Computed values

Crystal; Space group; Method; Compression modulus [GPa]
AlGaSnBi2; P42/mmc; PET-OMat-S (machine-learned potential); 47